Simulation summary

r2SCAN+rVV10 predicts that GeSe [Imm2] has a mean electron effective mass of 0.26 m_e.
DFT-r2SCAN predicts that MoFeP2 [P63/mmc] has a permittivity at 633 nm (ε1) of 8.9 and a permittivity at 633 nm (ε2) of 16.